Calculated properties

Within r2SCAN, Al6 Ba2 O11 [Pnnm] is found to have a static dielectric constant of 10.1.
Within r²SCAN and r²SCAN+rVV10, C₂H₅CdN₃O₅S [P-1] is found to have a static dielectric constant of 5.3.